When InAu2Sb (P4/mmm) is calculated with MN15-L, the density of states within about 0.2 eV of the Fermi level is 0.412 states/eV per atom and the mean Fermi velocity is 10.48 10⁵ m/s. When HfNiGa (No. 189) is calculated with PBEsol, the density of states within about 0.2 eV of the Fermi level is 0.321 states/eV per atom. When Zr₂WTi₂C₅ (No. 160) (under uniaxial strain of +1% in the [0001] direction) is calculated with PBEsol, the density of states within about 0.2 eV of the Fermi level is 0.250 states/eV per atom, the energy relative to the unstrained cell is 1.382 meV/atom and the uniaxial stress, positive in tension is 4.174 GPa. We ran r2SCAN on HfZrS₃ (No. 12) (under uniaxial strain of +2.4% in the [100] direction) and found that its density of states within about 0.2 eV of the Fermi level is 0.454 states/eV per atom, its energy relative to the unstrained cell is 4.268 meV/atom and its uniaxial stress, positive in tension is 2.827 GPa.